Simulation summary

With transition-state theory on PBEsol with r²SCAN+rVV10's prefactor, we obtain for a lone Cu adatom on an Zr-doped Cu(100) surface (1/4 of top-layer sites substituted) (remark: not checked against measurements; the adatom is metastable, as it's lower once it enters or rearranges the surface; the adatom is partly embedded, or the surface buckles under it; the added element's arrangement is assumed; the prefactor is assumed, and may be tenfold off) a kex per path, adatom ↔ surface atom (T = 25 °C) of 1.1e+08 s⁻¹, a kex per path, adatom ↔ surface atom (T = 100 °C) of 1e+09 s⁻¹, a kex per path, adatom ↔ surface atom (T = 250 °C) of 1.3e+10 s⁻¹ and a kex per path, adatom ↔ surface atom (T = 400 °C) of 5.2e+10 s⁻¹.
Calculations on a titanium adatom on aluminum (110) with transition-state theory on r²SCAN+rVV10 (remark: this method missed its lab check on barriers; the adatom is metastable, as it's lower once it enters or rearranges the surface; the prefactor is assumed, and may be tenfold off) yield a kex per path, adatom ↔ surface atom (T = 25 °C) of 6e+09 s⁻¹, a kex per path, adatom ↔ surface atom (T = 100 °C) of 2.5e+10 s⁻¹, a kex per path, adatom ↔ surface atom (T = 250 °C) of 1.3e+11 s⁻¹ and a kex per path, adatom ↔ surface atom (T = 400 °C) of 3.1e+11 s⁻¹.
Calculations on a tin adatom on gold (111) with transition-state theory on RPBE with r²SCAN+rVV10's prefactor (remark: the same calculation in r2SCAN+rVV10 missed its lab check on barriers; the prefactor is assumed, and may be tenfold off) yield a kex per path, adatom ↔ surface atom (T = 25 °C) of 740000 s⁻¹, a kex per path, adatom ↔ surface atom (T = 100 °C) of 1.4e+07 s⁻¹, a kex per path, adatom ↔ surface atom (T = 250 °C) of 4.1e+08 s⁻¹ and a kex per path, adatom ↔ surface atom (T = 400 °C) of 2.6e+09 s⁻¹.
Calculations on a single In adatom on Ag(100) with transition-state theory on PBEsol with r²SCAN+rVV10's prefactor (remark: the same calculation in r2SCAN+rVV10 missed its lab check on barriers; the prefactor is assumed, and may be tenfold off) yield a kex per path, adatom ↔ surface atom (T = 25 °C) of 45 s⁻¹, a kex per path, adatom ↔ surface atom (T = 100 °C) of 6300 s⁻¹, a kex per path, adatom ↔ surface atom (T = 250 °C) of 1.8e+06 s⁻¹ and a kex per path, adatom ↔ surface atom (T = 400 °C) of 4.1e+07 s⁻¹.
Calculations on a single Ta adatom on Ti(0001) under 3% of biaxial tension with transition-state theory on PBEsol (remark: not checked against measurements; functionals disagree on its spin; the prefactor is assumed, and may be tenfold off) yield a kex per path, adatom ↔ surface atom (T = 25 °C) of 3.6e+07 s⁻¹, a kex per path, adatom ↔ surface atom (T = 100 °C) of 5.1e+08 s⁻¹, a kex per path, adatom ↔ surface atom (T = 250 °C) of 1.1e+10 s⁻¹ and a kex per path, adatom ↔ surface atom (T = 400 °C) of 6.7e+10 s⁻¹.
With transition-state theory on RPBE with r²SCAN+rVV10's prefactor, we obtain for an antimony adatom on molybdenum (211) (remark: the same calculation in r2SCAN+rVV10 missed its lab check on barriers; the prefactor is assumed, and may be tenfold off) a kex per path, adatom ↔ surface atom (T = 25 °C) of 2.7e-14 s⁻¹, a kex per path, adatom ↔ surface atom (T = 100 °C) of 4.2e-09 s⁻¹, a kex per path, adatom ↔ surface atom (T = 250 °C) of 0.0034 s⁻¹ and a kex per path, adatom ↔ surface atom (T = 400 °C) of 6.5 s⁻¹.
Calculations on a single W adatom on the Ta(110) surface alloy with 25 at.% Ga in the outermost layer with transition-state theory on PBEsol with r²SCAN+rVV10's prefactor (remark: not checked against measurements; the added element's arrangement is assumed; the prefactor is assumed, and may be tenfold off) yield a kex per path, adatom ↔ surface atom (T = 25 °C) of 1.7e-05 s⁻¹, a kex per path, adatom ↔ surface atom (T = 100 °C) of 0.051 s⁻¹, a kex per path, adatom ↔ surface atom (T = 250 °C) of 470 s⁻¹ and a kex per path, adatom ↔ surface atom (T = 400 °C) of 74000 s⁻¹.
Calculations on an Ir adatom on a pseudomorphic monolayer of Cu on Ir(111) with transition-state theory on RPBE with r²SCAN+rVV10's prefactor (remark: not checked against measurements; it's partly embedded in the top layer; the added element's arrangement is assumed; the prefactor is assumed, and may be tenfold off; only a scale, as the barrier is under 3 kT) yield a kex per path, adatom ↔ surface atom (T = 25 °C) of 5.3e+11 s⁻¹, a kex per path, adatom ↔ surface atom (T = 100 °C) of 8.7e+11 s⁻¹, a kex per path, adatom ↔ surface atom (T = 250 °C) of 1.5e+12 s⁻¹ and a kex per path, adatom ↔ surface atom (T = 400 °C) of 2.1e+12 s⁻¹.
Calculations on a single Ir adatom on Mg(0001) with transition-state theory on r²SCAN+rVV10 (remark: this method missed its lab check on barriers; the adatom is metastable, as it's lower once it enters or rearranges the surface; the prefactor is assumed, and may be tenfold off; only a scale, as the barrier is under 3 kT) yield a kex per path, adatom ↔ surface atom (T = 250 °C) of 1.3e+12 s⁻¹ and a kex per path, adatom ↔ surface atom (T = 400 °C) of 2.6e+12 s⁻¹.
Calculations on an individual V atom on the (100) surface of Pd with transition-state theory on r²SCAN+rVV10 with PBEsol's prefactor (remark: this method missed its lab check on barriers; the adatom is metastable, as it's lower once it enters or rearranges the surface; the slab's magnetism may be an artefact; the prefactor is assumed, and may be tenfold off; only a scale, as the barrier is under 3 kT) yield a kex per path, adatom ↔ surface atom (T = 100 °C) of 5.6e+11 s⁻¹, a kex per path, adatom ↔ surface atom (T = 250 °C) of 1.1e+12 s⁻¹ and a kex per path, adatom ↔ surface atom (T = 400 °C) of 1.7e+12 s⁻¹.
With transition-state theory on RPBE, we obtain for a cobalt adatom on nickel (100) (remark: the same calculation in r2SCAN+rVV10 missed its lab check on barriers; the prefactor is assumed, and may be tenfold off) a kex per path, adatom ↔ surface atom (T = 25 °C) of 0.00013 s⁻¹, a kex per path, adatom ↔ surface atom (T = 100 °C) of 0.27 s⁻¹, a kex per path, adatom ↔ surface atom (T = 250 °C) of 1700 s⁻¹ and a kex per path, adatom ↔ surface atom (T = 400 °C) of 210000 s⁻¹.